Calculated properties

compound; symmetry; functional; remark; result
Mn2Pa; I4/mmm; r²SCAN; -; "largest atomic moment 3.60 μB; magnetisation 0.00 T; size of the spin polarisation at Fermi level 0.00 %; lead of parallel spins over the best other order -150 meV per magnetic atom"
GeHgRb2Te6Zn2 (11-3) surface; C2/c; r²SCAN; perhaps lowered by a distortion; surface energy 0.3 J/m²
Cu4MgNb2Te8; I-42m; strained cells' stresses (r2SCAN); -; longitudinal modulus, as AMSET was given it 37 GPa
La2Zn5Si3; P4mm; GGA-PBEsol; -; energy of formation -0.5 eV per atom